DFT results

Q: What does PBEsol on r²SCAN geometries give for Ca_Ru in RuAl (space group Pm-3m) (remark: not checked against measurements)?
A: The dissolution energy of Ca with elemental bulk Ca and Ru as reference states is 2.37 eV.

Q: What does HSE06 on r²SCAN geometries give for a single Ir interstitial in amorphous SiOₓ, x = 1.75 (charge state -1, EF at midgap, averaged over the lowest-energy site of each cell) (remark: not checked against measurements; the glass is a bond-switching model)?
A: The insertion energy relative to an isolated Ir atom is -3.66 eV.

Q: What does PBEsol on rescaled r²SCAN geometries give for Br bound to the Ti vacancy in Ti2N (space group P42/mnm) (Br coordinated by 4 N and 5 Ti, vacancy formation energy included, Br referenced to Br2 gas and removed Ti to elemental Ti) (remark: not checked against measurements)?
A: The solution energy without ZPE correction is 4.07 eV and the dissolution energy with r2SCAN zero-point correction is 4.09 eV.

Q: What does DD-PBE0 on r²SCAN geometries give for Hf interstitial in hydrogenated amorphous silicon nitride (a-SiN:H, 20 at.% H) (charge state q = 0, lowest-energy site per supercell, averaged over supercells) (remark: not checked against measurements; the glass is a bond-switching model; the glass settled further in some cells)?
A: The insertion energy relative to an isolated Hf atom is -6.80 eV.

Task: estimate the r²SCAN+rVV10 on rescaled r²SCAN geometries result for P trapped at a vacancy of C in Ti2AlC (space group P63/mmc) (P next to 6 Ti, including the vacancy's formation, P taken from P2 gas, removed C referred to the pure element) (remark: not checked against measurements).
Answer: solution energy without ZPE correction 0.03 eV and dissolution energy with r2SCAN zero-point correction 0.09 eV

Task: estimate the r²SCAN+rVV10 on rescaled r²SCAN geometries result for O trapped at a vacancy of Nb in NbN (space group P-6m2) (O next to 2 Nb and 4 N, including the vacancy's formation, O taken from O2 gas, removed Nb referred to the pure element) (remark: not checked against measurements).
Answer: solution energy without ZPE correction 3.10 eV and dissolution energy with r2SCAN zero-point correction 3.15 eV

Q: What does PBEsol on r²SCAN geometries give for interstitial Mo in NbSi2 (space group P6222) (remark: not checked against measurements)?
A: The dissolution energy of Mo, referenced to bulk Mo is 4.74 eV.

Task: estimate the r2SCAN result for Mg_Ti in TiB2 (space group P6/mmm) (remark: not checked against measurements; may not be converged with the cell's size).
Answer: dissolution energy of Mg with elemental bulk Mg and Ti as reference states 3.10 eV

Q: What does PBEsol on r²SCAN geometries give for an Zn atom dissolved interstitially in amorphous Ta40W35Si25 (relaxation started from the biggest holes in the network, averaged over sites) (remark: not checked against measurements; a learned potential made the glass; the glass settled further at some sites)?
A: The dissolution energy relative to bulk Zn is 0.70 eV.

Task: estimate the RPBE on rescaled r²SCAN geometries result for F bound to the N vacancy in TiTaN2 (space group I41/amd) (F environment Ta_3Ti_3N_12, vacancy formation included, chemical potentials: F from F2 gas, removed N from the pure element) (remark: not checked against measurements; the real crystal is probably full of vacancies, unlike this ideal one).
Answer: solution energy without ZPE correction -0.34 eV and dissolution energy with r2SCAN zero-point correction -0.33 eV

Task: estimate the optB86b-vdW on r²SCAN geometries result for Os on Al's site in RhAl (space group Pm-3m) (rich limits set by the pure elements or spontaneous vacancies, ignoring other compounds) (remark: not checked against measurements).
Answer: Os impurity formation energy in the Rh-rich limit, referenced to bulk Os 2.46 eV and Os impurity formation energy in the Al-rich limit, referenced to bulk Os 4.19 eV

Task: estimate the optB86b-vdW on r²SCAN geometries result for Sb_Al in NiAl (space group Pm-3m) (remark: not checked against measurements).
Answer: dissolution energy of Sb with elemental bulk Sb and Al as reference states 2.05 eV

Q: What does RPBE on r²SCAN geometries give for an extra Zn atom in amorphous Ru50Ti50 (relaxed from the largest voids, mean over sites) (remark: not checked against measurements; a learned potential made the glass)?
A: The dissolution energy relative to bulk Zn is 0.25 eV.

Task: estimate the r2SCAN result for Nb on Al's site in TiAl3 (space group I4/mmm) (the lowest of the inequivalent sites) (remark: not checked against measurements).
Answer: dissolution energy of Nb with elemental bulk Nb and Al as reference states 0.52 eV

Q: What does optB86b-vdW on r²SCAN geometries give for Be_N in HfN (space group Fm-3m) (chemical potentials bounded by the elemental phases or spontaneous vacancy formation, competing compounds not considered) (remark: not checked against measurements)?
A: The Be impurity formation energy in the Hf-rich limit, referenced to bulk Be is 1.17 eV and the Be impurity formation energy in the N-rich limit, referenced to bulk Be is 2.83 eV.

Q: What does PBEsol on r²SCAN geometries give for Hf_Ru in RuSi (space group Pm-3m) (remark: not checked against measurements; may not be converged with the cell's size)?
A: The dissolution energy of Hf with elemental bulk Hf and Ru as reference states is 2.31 eV.

Q: What does r²SCAN+rVV10 on r²SCAN geometries give for an Sn atom dissolved interstitially in amorphous ZrO2 (charge state q = 0, lowest-energy site per supercell, averaged over supercells) (remark: not checked against measurements; a learned potential made the glass)?
A: The dissolution energy relative to bulk Sn is 2.34 eV and the insertion energy relative to an isolated Sn atom is -1.05 eV.

Q: What does r2SCAN give for C bound to the Ir vacancy in IrO2 (space group P42/mnm) (C uptake from CH4 with H2 evolution, at a site bordered by 3 O, counting the cost of creating the vacancy by moving one Ir to its elemental phase) (remark: not checked against measurements)?
A: The solution energy without ZPE correction is 3.80 eV and the heat of solution with zero-point correction is 3.32 eV.

Q: What does r2SCAN give for I bound to the Si vacancy in Ni3Si (space group Pm-3m) (I neighboring 12 Ni, incl. Si vacancy formation, μ_I from I2(g), μ_Si from pure Si) (remark: not checked against measurements)?
A: The solution energy without ZPE correction is 4.64 eV and the heat of solution with zero-point correction is 4.67 eV.

Task: estimate the RPBE on r²SCAN geometries result for interstitial Fe in Ti5Si3 (space group P63/mcm) (remark: not checked against measurements).
Answer: dissolution energy of Fe, referenced to bulk Fe 1.09 eV

Task: estimate the RPBE on r²SCAN geometries result for Zr on Ta's site in Ta4N5 (space group I4/m) (remark: not checked against measurements).
Answer: dissolution energy of Zr with elemental bulk Zr and Ta as reference states -1.20 eV

Q: What does r²SCAN+rVV10 on r²SCAN geometries give for an Pb atom dissolved interstitially in amorphous Si3N4 (charge state q = 0, lowest-energy site per supercell, averaged over supercells) (remark: not checked against measurements; a learned potential made the glass; the guest binds to a flaw of the glass in some cells)?
A: The dissolution energy relative to bulk Pb is 1.21 eV and the insertion energy relative to an isolated Pb atom is -1.89 eV.

Q: What does PBEsol on rescaled r²SCAN geometries give for interstitial I in TiSi2 (space group Cmcm) (most stable site, I takes a site of Si and pushes that atom out, I next to 6 Ti and 9 Si, host Si displaced off the lattice sites, I taken from HI with release of H2) (remark: not checked against measurements; the lowest interstitial has a host atom off its site, which may take a high barrier to reach; the small cell strains the interstitial, raising its energy)?
A: The solution energy without ZPE correction is 8.39 eV and the dissolution energy with r2SCAN zero-point correction is 8.41 eV.

Task: estimate the RPBE on rescaled r²SCAN geometries result for P_i in MoN (space group Pnma) (preferred site, P from PH3 with H2 evolution) (remark: not checked against measurements; the defect's cell may have distorted, which slightly raises its energy; the small cell strains the interstitial, raising its energy).
Answer: solution energy without ZPE correction 4.35 eV and dissolution energy with r2SCAN zero-point correction 4.21 eV